{"compound": "NbPtGa", "space_group": "F-43m", "method": "DFT-r2SCAN", "mean Bader basin volume (Nb) [Å³]": 14.6, "mean Bader basin volume (Pt) [Å³]": 24.7, "mean Bader basin volume (Ga) [Å³]": 15.4}
{"compound": "FeSc2NpO8", "space_group": "Cmmm", "method": "r²SCAN+U", "mean Bader basin volume (Fe) [Å³]": 8.1, "mean Bader basin volume (Sc) [Å³]": 8.5, "mean Bader basin volume (Np) [Å³]": 13.1, "mean Bader basin volume (O) [Å³]": 13.5}
{"compound": "KTlS", "space_group": "P2_1/m", "method": "r²SCAN+rVV10", "mean Bader basin volume (K) [Å³]": 21.7, "mean Bader basin volume (Tl) [Å³]": 34.9, "mean Bader basin volume (S) [Å³]": 35.3}
{"compound": "Y2Sc3S7", "space_group": "C2/m", "method": "DFT-r2SCAN", "mean Bader basin volume (Y) [Å³]": 14.5, "mean Bader basin volume (Sc) [Å³]": 10.2, "mean Bader basin volume (S) [Å³]": 26.5}
{"compound": "CoGeS", "space_group": "P2_1", "method": "DFT-r2SCAN", "mean Bader basin volume (Co) [Å³]": 10.7, "mean Bader basin volume (Ge) [Å³]": 15.4, "mean Bader basin volume (S) [Å³]": 16.8}
{"compound": "RbK2SeF", "space_group": "P4/mmm", "method": "r²SCAN+rVV10", "mean Bader basin volume (Rb) [Å³]": 26.3, "mean Bader basin volume (K) [Å³]": 21.4, "mean Bader basin volume (Se) [Å³]": 52.8, "mean Bader basin volume (F) [Å³]": 15.1}
{"compound": "Ag2WS4", "space_group": "I-42m", "method": "r²SCAN+rVV10", "mean Bader basin volume (Ag) [Å³]": 21.2, "mean Bader basin volume (W) [Å³]": 14.2, "mean Bader basin volume (S) [Å³]": 27.6}
{"compound": "eta-carbide Nb3Cr3C", "method": "DFT-r2SCAN", "mean Bader basin volume (Nb) [Å³]": 14.3, "mean Bader basin volume (Cr) [Å³]": 13.7, "mean Bader basin volume (C) [Å³]": 11.1}
{"compound": "Cu3Mn3Se8", "space_group": "R-3m", "method": "DFT-r2SCAN", "mean Bader basin volume (Cu) [Å³]": 13.8, "mean Bader basin volume (Mn) [Å³]": 10.6, "mean Bader basin volume (Se) [Å³]": 25.8}
{"compound": "C28H28N4O2S2", "space_group": "P-1", "method": "r²SCAN+rVV10", "mean Bader basin volume (C) [Å³]": 10.4, "mean Bader basin volume (H) [Å³]": 6.1, "mean Bader basin volume (O) [Å³]": 13.2, "mean Bader basin volume (N) [Å³]": 14.9, "mean Bader basin volume (S) [Å³]": 31.2}
{"compound": "Sc3Ni2Si3", "space_group": "Cmcm", "method": "DFT-r2SCAN", "mean Bader basin volume (Sc) [Å³]": 11.0, "mean Bader basin volume (Ni) [Å³]": 16.1, "mean Bader basin volume (Si) [Å³]": 19.9}
{"compound": "Ta4GeC2", "space_group": "Cmcm", "method": "DFT-r2SCAN", "mean Bader basin volume (Ta) [Å³]": 13.4, "mean Bader basin volume (Ge) [Å³]": 18.9, "mean Bader basin volume (C) [Å³]": 11.6}
{"compound": "Cr3Pd12Zn", "space_group": "P4/mmm", "method": "DFT-r2SCAN", "mean Bader basin volume (Cr) [Å³]": 10.6, "mean Bader basin volume (Pd) [Å³]": 16.0, "mean Bader basin volume (Zn) [Å³]": 11.3}
{"compound": "Al2SiO", "space_group": "I-42d", "method": "DFT-r2SCAN", "mean Bader basin volume (Al) [Å³]": 6.5, "mean Bader basin volume (Si) [Å³]": 33.1, "mean Bader basin volume (O) [Å³]": 15.9}
{"compound": "Np2AsN2", "space_group": "P-3m1", "method": "DFT-r2SCAN", "mean Bader basin volume (Np) [Å³]": 17.8, "mean Bader basin volume (As) [Å³]": 25.7, "mean Bader basin volume (N) [Å³]": 12.7}
{"compound": "Ca2Ag5Zn", "space_group": "Cmcm", "method": "DFT-r2SCAN", "mean Bader basin volume (Ca) [Å³]": 15.0, "mean Bader basin volume (Ag) [Å³]": 24.1, "mean Bader basin volume (Zn) [Å³]": 25.2}
{"compound": "Mn5Pd6In", "space_group": "P2/m", "method": "DFT-r2SCAN", "mean Bader basin volume (Mn) [Å³]": 11.7, "mean Bader basin volume (Pd) [Å³]": 18.2, "mean Bader basin volume (In) [Å³]": 15.6}
{"compound": "Tl2Ge3Cl8", "space_group": "C2/m", "method": "r²SCAN+rVV10", "mean Bader basin volume (Tl) [Å³]": 33.0, "mean Bader basin volume (Ge) [Å³]": 16.7, "mean Bader basin volume (Cl) [Å³]": 31.1}
{"compound": "Ba4PtAu", "space_group": "C2/c", "method": "r²SCAN+rVV10", "mean Bader basin volume (Ba) [Å³]": 46.0, "mean Bader basin volume (Pt) [Å³]": 43.9, "mean Bader basin volume (Au) [Å³]": 46.8}
{"compound": "Li4Fe3Cr3Sn2O16", "space_group": "P1", "method": "r²SCAN+U", "mean Bader basin volume (Li) [Å³]": 3.0, "mean Bader basin volume (Fe) [Å³]": 7.5, "mean Bader basin volume (Cr) [Å³]": 7.2, "mean Bader basin volume (Sn) [Å³]": 10.2, "mean Bader basin volume (O) [Å³]": 13.3}
{"compound": "CuCo4GaS8", "space_group": "F-43m", "method": "DFT-r2SCAN", "mean Bader basin volume (Cu) [Å³]": 13.9, "mean Bader basin volume (Co) [Å³]": 9.1, "mean Bader basin volume (Ga) [Å³]": 12.8, "mean Bader basin volume (S) [Å³]": 19.2}
{"compound": "LiBaCeBr6", "space_group": "P-31c", "method": "r²SCAN+U", "mean Bader basin volume (Li) [Å³]": 4.1, "mean Bader basin volume (Ba) [Å³]": 29.5, "mean Bader basin volume (Ce) [Å³]": 21.1, "mean Bader basin volume (Br) [Å³]": 43.8}
{"compound": "Nb2ZnAl3", "space_group": "P6_3/mmc", "method": "DFT-r2SCAN", "mean Bader basin volume (Nb) [Å³]": 17.7, "mean Bader basin volume (Zn) [Å³]": 18.8, "mean Bader basin volume (Al) [Å³]": 11.6}
{"compound": "Co2B", "space_group": "I4/mcm", "method": "DFT-r2SCAN", "mean Bader basin volume (Co) [Å³]": 9.4, "mean Bader basin volume (B) [Å³]": 7.0}